Computed values

rock-salt ScSe [Fm-3m], -1% biaxial strain in the (001) plane; PBEsol; density of states within about 0.2 eV of the Fermi level 0.575 states/eV per atom; mean Fermi velocity 6.805 10⁵ m/s; energy relative to the unstrained cell 3.147 meV/atom; mean in-plane stress, positive in tension -2.649 GPa
Mg3YAu4 [P4/mmm, no. 123]; r²SCAN; density of states within about 0.2 eV of the Fermi level 0.395 states/eV per atom
LuRu2P2 [I4/mmm]; BLYP+U; density of states within about 0.2 eV of the Fermi level 0.400 states/eV per atom
YTiAg4 [Cmmm, no. 65]; SCAN; density of states within about 0.2 eV of the Fermi level 0.376 states/eV per atom; spin polarisation near the Fermi level 3.01 %; largest spin moment on one atom 0.946 μB